DFT results

A (100)-oriented surface of Au1 Ba2 (space group I4/mcm, tetragonal) (11.8 Å film) was studied in r2SCAN meta-GGA, where its surface energy equals 0.3 J/m2. Within HSE06 hybrid DFT, La substituting for Y (14-fold site) in Y5Pd4In (space group P4/mmm) (1 in 20) is found to have a density of states within about 0.4 eV of the Fermi level of 0.513 states/eV per atom. Within HSE06 hybrid DFT, a neutral Au vacancy in ScNi4Au (space group F-43m) (24-atom cell) is found to have a density of states within about 0.4 eV of the Fermi level of 0.549 states/eV per atom. Within HSE06 hybrid DFT, a (001)-oriented surface of Cr1 Mo4 W4 (space group Fmmm, orthorhombic) (13.2 Å film) is found to have a work function of 4.7 eV. S substituting for Se (site 1 of 2) in Sc5SbSe4 (space group C2/m) (1 in 12) was studied in r²SCAN+D3(BJ)+SOC (remark: doubtful: it includes the strain energy of another functional's geometry), where its substitution energy equals -0.6 eV. A neutral missing Tl atom (VTl) (site 1 of 2) in I4 S1 Tl6 (space group P4/mnc, tetragonal) (44-atom cell, from the pure elements) was studied in PET-OMat-S (machine-learned potential), where its formation energy equals 1.0 eV. Within DFT-LDA, a (110)-oriented surface of H6 Ir1 Na1 Pb1 (space group F-43m, cubic) (10.4 Å film) (remark: doubtful: it includes the strain energy of another functional's geometry) is found to have a surface energy of 0.3 J/m2. Within HSE12+SOC, a (010)-oriented surface of Ca1 O4 W1 (space group P2/c, monoclinic) (11.5 Å film) is found to have an ionization potential of 8.6 eV. A (010)-oriented surface of Mg1 Te3 Zn2 (space group Cc, monoclinic) (6.6 Å film) was studied in HSE06 hybrid DFT, where its surface energy equals 0.3 J/m2. A neutral missing Ti atom (VTi) (site 3 of 3) in Ru6 Sb1 Ti5 (space group Immm, orthorhombic) (24-atom cell) was studied in r2SCAN meta-GGA, where its mean outward shift of the defect site's first shell of neighbours equals 0.028 Å and its largest shift of a host atom equals 0.075 Å. C2 La1 Mo4 Pr1 Si4 (space group I4/mmm, tetragonal) was studied in DFT (PBEsol), where its volume equals 16 Å³/atom. Within r²SCAN+SOC, C2 Hf1 Si1 Zr3 (space group Cmcm, orthorhombic) is found to have a density of states within about 0.4 eV of the Fermi level of 0.431 states/eV per atom. Within r²SCAN+D3(BJ), the (010) surface of BeZnS2 (space group Pmc21) (6.3 Å film) (remark: doubtful: it includes the strain energy of another functional's geometry) is found to have a surface energy of 0.7 J/m2. Cd2Al8As7PS2 (space group Pm) was studied in MS0 (remark: doubtful: it includes the strain energy of another functional's geometry), where its formation energy equals -0.7 eV/atom. Within DFT-LDA, Al1 Ga2 Ni4 Y1 (space group R-3m, rhombohedral) is found to have a density of states within about 0.2 eV of the Fermi level of 0.483 states/eV per atom. A nanosheet of α-MgCl2 (space group R-3m, rhombohedral) (1 layer) was studied in HLE16, where its electron effective mass equals 0.55 m_e.